Calculated properties

Q: What does HSE06 give for W on Hf's site next to a vacancy of O in monoclinic HfO2 (space group P21/c) (charge +1, spin 1/2, on the O site with 4 Hf at a mean 2.20 Å, about C1 symmetry, nucleus: Hf with 7 O at 2.03 to 2.26 Å, 3.55 Å from the atom with the most spin) (remark: hardly checked against measurements for such a metal; the isotropic part lacks core polarization)?
A: The smallest-magnitude principal value of the ¹⁷⁷Hf hyperfine tensor is 7.86 MHz, the intermediate-magnitude principal value of the ¹⁷⁷Hf hyperfine tensor is 8.35 MHz and the hafnium-177 hyperfine interaction tensor eigenvalue farthest from zero is 9.69 MHz.

Q: What does HSE06 give for cobalt incorporated on the hafnium sublattice in hafnium(IV) silicate (space group I4_1/amd) (charge -1, spin 2, about C2v symmetry, nucleus: Hf with 8 O at 2.10 to 2.28 Å, 3.49 Å from the atom with the most spin, mean of 2 alike) (remark: hardly checked against measurements for such a metal; the isotropic part lacks core polarization)?
A: The smallest-magnitude principal value of the ¹⁷⁷Hf hyperfine tensor is -1.18 MHz, the intermediate-magnitude principal value of the ¹⁷⁷Hf hyperfine tensor is -1.27 MHz and the hafnium-177 hyperfine interaction tensor eigenvalue farthest from zero is -1.49 MHz.